Calculated properties

rock-salt BaO with 1 Mg for Ba in 16 formula units, stress-free | DFT-PBEsol (remark: not checked against measurements) | energy relative to 0.937 rock-salt BaO + 0.063 rock-salt MgO: 90.4 meV per formula unit
clean m-HfO2(001), surface Hf atom (bonded to 6 O, and to O of the adsorbate; 1.2 Å below the adsorbate-free surface's top heavy atom) beside intact adsorbed RuO4, coverage 0.95 per nm² | r2SCAN+rVV10 (remark: the surface is metastable, as it has a lower form; a bond of the surface opens) | shortest bond length Hf-O: 1.98 Å | longest bond length Hf-O: 2.31 Å | bond length Hf-O (to the adsorbate): 2.14 Å
isolated H adatom on Zn(0001) | transition-state theory on PBEsol with r2SCAN+rVV10's prefactor (remark: the same calculation in r2SCAN+rVV10 missed its lab check on barriers; only a scale, as the barrier is under 3 kT) | rate per path of hopping in the easiest direction (25 °C): 7.8e+11 s⁻¹ | rate per path of hopping in the easiest direction (100 °C): 1.2e+12 s⁻¹ | rate per path of hopping in the easiest direction (250 °C): 2e+12 s⁻¹ | rate per path of hopping in the easiest direction (400 °C): 2.7e+12 s⁻¹
α-cristobalite SiO2(101) with 4.9 Q³ silanols/nm², surface O atom (bonded to Si, and to Sb of the adsorbate; 0.4 Å below the adsorbate-free surface's top heavy atom) beside the adsorbed product of the step O-Sb(OEt)2* + Sb(SiMe3)3 → O-Sb(OEt)(Sb(SiMe3)2)* + SiMe3(OEt) (earlier: Sb(OEt)3 binds at O-H and loses OEt as EtOH), coverage 0.61 per nm² | r2SCAN ΔSCF on r2SCAN+rVV10 geometries (remark: its lab check passed, but had no case like this; the product may have lower forms) | initial-state part of the O 1s shift (relative to the substrate's own line): -0.32 eV